At the the study of a defect (r2SCAN, against HSE06's band edges) level, iron at the cobalt position in Hf₂Co₂SbAs [I4̄2d, No. 122] shows a defect formation energy at mid-gap under the most favorable growth conditions of 1.21 eV.
At the DFT-r2SCAN level, CoFe3N4 [P-43m] shows a max. atomic moment of 2.99 μB, a saturation magnetisation μ_0M_s of 0.17 T, a magnitude of the spin polarization at the Fermi level of 34 % and an energy change from FM to the most stable non-FM ordering of -103 meV per magnetic atom.
According to DFT-r2SCAN, the (101̄3) surface of Hf₂Hg [P6₃/mmc, No. 194] has a surface energy of 1.48 J/m².
According to r2SCAN+D4, the (101̄) surface of (C₁₆H₁₇ONSe)(C₁₆H₁₇O₂N) [P1, No. 1] has a surface energy of 0.14 J/m².
At the HSEsol level, Ba₂₄AuIn₁₆P₃₁ [P1, No. 1] shows a calculated band gap in the presence of spin-orbit coupling of 0.79 eV and an energy relative to competing phases of 39 meV atom⁻¹.
According to DFT-HSE06, Mg₁₀(CN₂)₉Br₂ [P3̄m1, No. 164] has a calculated minimum direct energy gap of 3.61 eV.
At the DFT-r2SCAN level, TcSb [P2₁3, No. 198] shows a formation energy from the elements of 0.13 eV per atom.
At the RPBE level, the (210) surface of LiRh₈CuIn₁₀ [P4/m, No. 83] (remark: relaxed again to a volume 8% larger than its try's) shows an E_ads(H) from RPBE of -0.31 eV.